Calculations on Ba₄La₂SiTe₅ (No. 164) with r2SCAN+rVV10 yield a volume of 39.1 Å³/atom.

With GGA-PBE, we obtain for Li₁₀Be₂O₇ (No. 1) a volume of 8.6 Å³/atom.

With optB86b-vdW, we obtain for Lu₄BiO₄I (No. 65) a volume of 18.5 Å³/atom.

With GGA-PBE, we obtain for Ti₃HC₂O₂ (No. 164) a volume of 9.6 Å³/atom.